First-principles data

Formula & Symmetry & Theory & Energy offset ΔE to the next same-spin valence band [eV] \\
\hline
Ag1 F8 Li2 Tc1 & Cmmm, orthorhombic & DFT-r2SCAN & 0.00 \\
Br3 Cl1 Gd2 H2 & P3m1, trigonal & r2SCAN+rVV10 & 0.18 \\
F4 O2 Re1 Tl2 & C2/m, monoclinic & r2SCAN+rVV10 & 0.80 \\
LaMnInTe3 & Cmcm & r2SCAN+rVV10 & 0.26 \\